- an O vacancy near the interface of amorphous HfO2 on monolayer WSe2, 2.0 Å into the amorphous HfO2 from interface 1, at a site bonded to 3 Hf: HSE06+D3(BJ) (remark: one site in one model; shallow levels aren't counted; the defect moves or rebonds away from this site; includes a wider rearrangement of the stack; a lower structure may be missing) lowest-energy charge state throughout the monolayer WSe₂ gap 2 e